First-principles data

Calculations on the (100) surface plane of MnZn<sub>2</sub>N<sub>3</sub> (manganese zinc nitride) [Cmc2<sub>1</sub>] (4.7 Å film) with r²SCAN (remark: not the ground state) yield a theoretical band gap of 0.4 eV.
With r²SCAN, we obtain for CsMo<sub>3</sub>S<sub>3</sub> (cesium molybdenum sulfide) [P6<sub>3</sub>/m] a theoretical band gap of 0.0 eV.
Calculations on the (100) surface of HfNiGe2 [Pmn21] (7.8 Å film) with r²SCAN+rVV10 yield a theoretical band gap of 0.0 eV.
Calculations on the (100) surface plane of Ag2 Cu1 Sb1 Se4 [I-42m] (14.3 Å film) with HISS yield a theoretical band gap of 0.0 eV.